First-principles data

| Crystal | Symmetry | Functional | Remark | Result |
|---|---|---|---|---|
| In2AsSb2P5 | I-4m2 | GGA-PBEsol | - | mean atomic volume 23.5 Å3/atom |
| VWIn | P3m1 | r²SCAN | - | DOS near EF (about ±0.2 eV) 0.259 states/eV per atom; Fermi velocity averaged over the Fermi surface 4.958 10⁵ m/s |
| Mg4HfTiO8 | P-1 | r²SCAN | doubtful | CBM effective mass 3.21 m_0 |
| AuCd2InSe4 | I-42m | DFT-LDA | - | mean atomic volume 26.7 Å3/atom |
| HgInGa4Se8 | P-42m | LAK | - | DOS near EF (about ±0.4 eV) 0.284 states/eV per atom |
| LaSc4Ga5 | P4/mmm | MS2 | - | calculated band gap 0.00 eV |
| TiCoGe | P63mc | HSE | - | lowest zone-centre optic mode frequency (negative when imaginary) 114.8 cm^-1 |
| Zn4BiSe2Cl | I4/mmm | WC | - | calculated band gap 0.00 eV |